Task: estimate the r2SCAN+rVV10 result for Cm2PoS2 (P-3m1, No. 164).
Answer: average Bader charge of Cm 1.77 e, avg. Bader charge (Po) -1.10 e and avg. Bader charge (S) -1.23 e

Task: estimate the HSE06 result for CoNi2Bi2S2 (C2/m, No. 12).
Answer: theoretical band gap 0.00 eV

Q: What does r2SCAN give for CaLaPt2Zn4 (Amm2, No. 38)?
A: The magnitude of e²qQ/h at the La site is 33.1 MHz and the highest ν_NQR(La) is 7.08 MHz.

Q: What does r2SCAN give for Ca13Pd2 (P-1, No. 2)?
A: The elastic stiffness C24 is -0.8 GPa, the elastic stiffness C25 is -1.1 GPa, the elastic stiffness C26 is -2.2 GPa, the elastic stiffness C34 is -0.1 GPa, the elastic stiffness C35 is 1.8 GPa and the elastic stiffness C36 is 1.0 GPa.